the gas-phase dissociative electron attachment e⁻ + ZnEt2(thf) → ZnEt(thf) + C2H5⁻ (thf: tetrahydrofuran) was studied in ωB97M-V//ωB97X-D3(BJ) (remark: not checked against measurements), where its thermochemical threshold energy at 0 K equals 3.19 eV.
Within rev-vdW-DF2 on r2SCAN+rVV10 geometries, one Ar atom in amorphous Si2N2O network (at the bottleneck of one cell, ring of 6 Si, 5 N and 1 O atoms, centered 1.82 Å from the nearest atom of the unperturbed glass, shortest contact Ar–N 2.39 Å) (remark: not checked against measurements; a learned potential made the glass) is found to have a barrier to permeation (highest point of the easiest path through the glass, relative to the free gas) of 4.47 eV and a barrier to diffusion (highest point of the easiest path through the glass, relative to the lowest site) of 3.47 eV.
Mo(CO)6 on clean TiN(100) (0.86 intact molecules per nm²) was studied in vdW-DF2 (remark: the same calculation in r2SCAN+rVV10 missed its lab check), where its adsorption energy (negative if bound) equals -0.81 eV.
Within r2SCAN with HSE06 band edges, substitutional Si on the Ga site in indium gallium zinc oxide (space group R3m) (remark: a further charge may be stable; this method missed its lab check) is found to have a highest stable charge of 1 e and a lowest stable charge of 0.00 e.
An O atom (in C9H21HfO3; bonded to C and Hf, and to Hf of the surface; one of 2 alike) of the adsorbed product of the step O-H* + Hf(OiPr)4 → O-Hf(OiPr)3* + iPrOH on HfO2(-111) (monoclinic, hydroxylated, 2.3 terminal OH nm⁻² + 2.3 bridging OH nm⁻²) (coverage = 0.76/nm2) was studied in HSE06 ΔSCF on r2SCAN+rVV10 geometries (remark: not checked against measurements; the product may have lower forms), where its core-level O 1s binding-energy shift (relative to O bonded to C and Hf in gaseous Hf(OiPr)4) equals 0.26 eV.
Within hybrid DFT (HSE06), substitutional F on the As site in In3AlAs4 (space group P-43m) (ordered alloy) is found to have a distance from the F atom to its nearest neighbour, Al (charge +2) of 1.74 Å, a displacement of the F atom from the lattice site (charge +2) of 0.69 Å, a distance from the F atom to its nearest neighbour, Al (charge 0) of 1.74 Å and a displacement of the F atom from the lattice site (charge 0) of 1.13 Å.
N2H4* → NH2NH* + H* on Ir(111) was studied in r2SCAN+rVV10//rev-vdW-DF2 (remark: not checked against measurements), where its reaction energy (each species adsorbed separately) equals -0.40 eV.
6-atom indium cluster on an unsupported MoS2 monolayer with one out of 16 upper-layer S atoms missing (lowest-energy geometry found, no chemical reaction with the support) was studied in rev-vdW-DF2 (remark: the same calculation in r2SCAN+rVV10 missed its lab check; a larger cell may hold a lower, longer shape; the flat form isn't level), where its binding energy per atom against free atoms (positive if bound) equals 2.11 eV.
H2 adsorbed on a-WO3 with 4.1 OH/nm² (W native oxide model) (slab cell with a surface area of 1.46 nm²) was studied in HSE06-D3(BJ)//r2SCAN+rVV10 (remark: not checked against measurements; one patch of a glass that a learned potential made), where its molecular adsorption energy (negative if bound) equals -0.12 eV.
Within detailed balance with unit sticking on rev-vdW-DF2, adsorbed AlH(N(CH3)2)2 on Al3Sc(111) (Al/Sc termination) (remark: this method missed its lab check on binding energies) is found to have a log10 of the desorption rate constant in s⁻¹ (200 °C) of -3.4, a log10 of the desorption rate constant in s⁻¹ (300 °C) of 0.3 and a log10 of the desorption rate constant in s⁻¹ (400 °C) of 2.9.
An In atom (bonded to 5 O at 2.05 to 2.20 Å) in non-crystalline In–Ga–Zn oxide with [In]:[Ga]:[Zn] = 2:1:1 (defect-free, melt-quenched sample 7) was studied in HSE06 on r2SCAN geometries (remark: such values missed their lab check, which had only other elements; a learned potential made the glass; the sign means little, as η is near 1), where its quadrupole coupling C_Q of ¹¹⁵In equals 144 MHz.
Within PBE0-D3(BJ), the gas-phase reaction Ni(PF3)3 → Ni(PF3)2 + PF3 (remark: this method missed its lab check) is found to have a bond dissociation enthalpy at 298 K of 152.1 kJ/mol and a reaction entropy at 298 K and 1 bar of 147 J/(mol K).
CH3N adsorbed on Si-terminated NbSi2(10-12) was studied in rev-vdW-DF2, where its shortest bond from adsorbate N to surface Si equals 1.80 Å, its shortest bond from adsorbate N to surface Nb equals 2.31 Å, its C-H bond length within the adsorbate equals 1.10 Å and its C-N bond length within the adsorbate equals 1.49 Å.
Within r2SCAN on r2SCAN+rVV10 geometries, a C atom (bonded to 2 H, C and S) of intact adsorbed EtSH on bare (0001) face of beta-Si3N4 (coverage = 0.67/nm2) (remark: the surface is metastable, as it has a lower form; at best metastable, as a reacted form is lower) is found to have a Bader charge of C (ground state) of -0.09 e, a Bader charge of C (with the core hole, counting its charge) of -1.06 e and an adsorbate's gain of Bader electrons with the core hole (which overstates the charge transfer) of 0.24.
Within RPBE//rev-vdW-DF2, CH3CH on Al-terminated gamma-TiAl(110) (remark: the same calculation in rev-vdW-DF2 missed its lab check) is found to have a formation energy (against CH4(g) and H2(g)) of 2.09 eV.
gaseous AlH3(NHMe2)⁺ (doublet, cation of: (dimethylamine)trihydridoaluminium) was studied in ωB97X-D3(BJ), where its highest Hirshfeld spin population on one lone H on the central Al equals 0.33 and its Hirshfeld spin population on the dimethylamine ligand equals 0.03.
Within HISS, a Ga dangling bond backed by two As atoms and one O atom near the Al2O3 interface with the cation-terminated (001) face of In0.5Ga0.5As (0.5 Å into the In0.5Ga0.5As from interface 1, the upper cation-terminated (001) face of In0.5Ga0.5As against Al2O3, total charge +1, reaction: Ga-H + H in a bond of the channel → bare Ga + H2) (remark: one path at one site in one model; the bonds that change differ from those named; the reactants have a lower arrangement; the products have a lower arrangement; not checked against measurements) is found to have a reaction energy (final less initial state) of -0.16 eV.
Within CCSD(T)//ωB97X-D3(BJ), the gas-phase dissociative electron attachment e⁻ + SiBr(OMe) → Si(OMe) + Br⁻ (remark: not checked against measurements) is found to have a thermochemical threshold energy at 0 K of 0.64 eV.
Within HSE06 + Boltzmann transport with a constant mean free path, YMgGa (space group P-62m) (geometry optimized at the r²SCAN level) (remark: the same calculation in r2SCAN missed its lab check; the mean Hall coefficient's sign depends on the scattering that is assumed; so anisotropic that a polycrystal's value can lie far from the mean) is found to have an ordinary weak-field Hall coefficient at 295 K (negative if electron-like) (field along a) of -70.6 ×10⁻¹⁰ m³/C, an ordinary weak-field Hall coefficient at 295 K (negative if electron-like) (field along c) of 111 ×10⁻¹⁰ m³/C and an ordinary weak-field Hall coefficient at 295 K (negative if electron-like) (averaged over directions) of -10.1 ×10⁻¹⁰ m³/C.
An O atom (bonded to 3 In; 2.72 Å from the defect) at interstitial H (charge +1; as a hydroxyl; nearest metals Ga at 2.4 Å, In at 2.7 Å, Ga at 3.0 Å, Ga at 3.0 Å and In at 3.1 Å) in indium gallium oxide (amorphous, 1 In per 1 Ga) was studied in LAK on r2SCAN geometries (remark: such values missed their lab check; a learned potential made the glass), where its quadrupole coupling C_Q of ¹⁷O equals 2.86 MHz.
Within ωB97M-V//r2SCAN+rVV10, adsorbed AlCl3 on a bare α-Al2O3 (0001) surface (0.73 intact molecules per nm²) (remark: not checked against measurements) is found to have an adsorption energy (against half a free Al2Cl6 molecule) of -4.98 eV.
a single Mo adatom on one layer of pseudomorphic Ti on Ta(110) was studied in DFT (PBEsol) (remark: the same calculation in r2SCAN+rVV10 missed its lab check on metal adatoms; the added element's arrangement is assumed), where its adsorption energy from the free atom (negative if bound) equals -5.494 eV.
The etch step F2(g) → F (on a further Si) + F (on the site's own Si and its neighbour Si), with the surface's Si-Si parted (the first reaction of F2 near the Si-H end group's bond of (*Si)2(*SiH)SiH) on Si(100)-(2×1), with one H on each dimer atom (1.18 nm² cell) was studied in r2SCAN+rVV10, where its zero-point correction to the reaction energy (from the separated reactants to the product) equals 0.07 eV.
One CO2 molecule in hydrogenated amorphous silicon-carbon alloy (a-SiC:H) with 42 at.% H (model composition Si40C44H60) (at the bottleneck of one simulation cell, centered 1.45 Å from the nearest atom of the unperturbed glass, shortest guest–host contact O···H 2.07 Å) was studied in r2SCAN on r2SCAN+rVV10 geometries (remark: not checked against measurements; the glass is a bond-switching model; for the intact gas, which may also react with the glass; the barrier is only a lower bound for its path), where its barrier to permeation (highest point of the easiest path through the glass, relative to the free gas) equals 2.09 eV and its barrier to diffusion (highest point of the easiest path through the glass, relative to the lowest site) equals 2.20 eV.
An O atom (neighbours Ga at 1.85 Å (which has 4 O), Zn at 2.03 Å (4 O), In at 2.13 Å (5 O); 3.26 Å from the defect) at an O vacancy (charge +2; the missing O was bonded to 3 In; nearest metals In at 2.3 Å, In at 2.5 Å, In at 3.0 Å, In at 3.2 Å and In at 3.3 Å) in non-crystalline In–Ga–Zn oxide with [In]:[Ga]:[Zn] = 5:1:6 was studied in HSE06 ΔSCF on r2SCAN geometries (remark: not checked against measurements; a learned potential made the glass; includes a lasting rearrangement of the glass; without the cell's charged background, about 0.2 eV higher per unit of positive charge), where its core-level O 1s binding-energy shift (relative to its element's mean in the defect-free film) equals -0.06 eV.
the aqueous cleavage of the Si-H bond of Si(OSiH3)(SiH3)2-H (a cluster model of silicon's native oxide) by water (pure water, 3 explicit water molecules added, via the associative pathway) was studied in DLPNO-CCSD(T)/CBS//B3LYP-D4 plus ωB97M-V/SMD solvation (remark: this method missed its lab check), where its Gibbs energy barrier at 25 °C (largest rise from the reactants or any minimum reached first) equals 110.9 kJ/mol and its log10 of the Eyring rate per bond in s⁻¹ (25 °C, in pure water) equals -6.6.
Within scalar-relativistic r2SCAN, an isolated neutral He–Lu atom pair (unrestricted formalism, lowest electronic state obtained) is found to have a net number of unpaired spins (1.2 Å apart) of 1, a net number of unpaired spins (1.3 Å apart) of 1, a net number of unpaired spins (1.4 Å apart) of 1, a net number of unpaired spins (1.5 Å apart) of 1, a net number of unpaired spins (1.6 Å apart) of 1 and a net number of unpaired spins (1.8 Å apart) of 1.
One triplet O2 molecule in amorphous HfSiO4 (at one cell's bottleneck, in a ring of 3 Hf, 4 Si and 7 O atoms, centred 1.56 Å from the nearest atom of the undisturbed glass, closest contact O to O 2.44 Å) was studied in rev-vdW-DF2 on r2SCAN+rVV10 geometries (remark: not checked against measurements; a learned potential made the glass; the search can miss sites where the gas takes an electron or reacts), where its barrier to permeation (highest point of the easiest path through the glass, relative to the free gas) equals 1.53 eV and its barrier to diffusion (highest point of the easiest path through the glass, relative to the lowest site) equals 1.79 eV.
Within rev-vdW-DF2, CH3NH2* dissociation into CH3* and NH2* on the Hf/N-terminated HfN(100) surface (remark: this method missed its lab check; the program warned about an electronic state) is found to have an activation barrier from the adsorbed reactant of 1.52 eV and an energy of the transition state relative to the gas-phase reactant of 0.31 eV.
Within r2SCAN-D4//ωB97X-D3(BJ), the gas-phase reaction MoOF4 + SiH3NHSiH3 → Mo(N(SiH3)2)(OH)F4 (second reactant: a molecular model of an imide bridge; surface modeled: silicon nitride) (remark: not checked against measurements) is found to have an activation enthalpy at 298 K (from separated reactants, singlet path) of 121.2 kJ/mol.
Within HSE06 ΔSCF on r2SCAN geometries, a Zn atom (neighbours O at 1.90, 1.95, 2.02 and 2.02 Å; nearest metal Ga at 2.81 Å; 2.21 Å from the defect) at an O vacancy (charge +2; the missing O was bonded to 1 Ga and 2 Zn; nearest metals Ga at 1.8 Å, Zn at 2.1 Å, Zn at 2.2 Å, Ga at 3.2 Å and Zn at 3.5 Å) in gallium zinc oxide (amorphous, 1 Ga per 1 Zn) (remark: not checked against measurements; a learned potential made the glass; without the cell's charged background, about 0.2 eV higher per unit of positive charge) is found to have a core-level Zn 2p binding-energy shift (relative to its element's mean in the defect-free film) of 0.09 eV.
alpha-ThSi2-type lanthanum digermanide (geometry optimized at the r²SCAN level) was studied in PBEsol + Boltzmann transport with a constant mean free path (remark: the same calculation in r2SCAN missed its lab check), where its ordinary weak-field Hall coefficient at 295 K (negative if electron-like) (field along a) equals -3.88 ×10⁻¹⁰ m³/C, its ordinary weak-field Hall coefficient at 295 K (negative if electron-like) (field along c) equals -12.6 ×10⁻¹⁰ m³/C and its ordinary weak-field Hall coefficient at 295 K (negative if electron-like) (averaged over directions) equals -6.77 ×10⁻¹⁰ m³/C.